Computed values

SrSnGe in P3m1 was studied in r²SCAN+rVV10, where its E$_{form}$ equals -0.61 eV/atom.
Within r²SCANh, TlAg$_{47}$S$_{24}$ in P2/m is found to have a V/N of 20.7 Å³ per atom.
Within r2SCAN, BaLaPd$_{4}$GeSi$_{3}$ in P4/mbm is found to have a magnetic moment per atom of 0.00 μ_B/atom.
Ba2Ni in C2/m was studied in r²SCAN+rVV10, where its calculated band gap equals 0.00 eV.
CaC2-type BaO$_{2}$ was studied in HSE06, where its calculated direct band gap equals 3.82 eV.
Within r2SCAN, NaRh$_{2}$Au$_{2}$In$_{7}$ in Cmm2 is found to have an elastic shear modulus of 21 GPa and a tensile modulus of 57 GPa.
Within r2SCAN, the (4-3-11) surface of Ni$_{21}$Ga$_{7}$B in R-3 (slab: large) is found to have an adsorption energy of H$_{2}$O calculated with the r²SCAN functional of -0.80 eV, an adsorption energy of NH$_{3}$ calculated with the r²SCAN functional of -1.27 eV and an adsorption energy of H$_{2}$O relative to that of NH$_{3}$ at the r²SCAN level of 0.46 eV.
Within PBEsol, Ti$_{2}$BeN in Cmcm is found to have an E$_{form}$ of -1.08 eV/atom.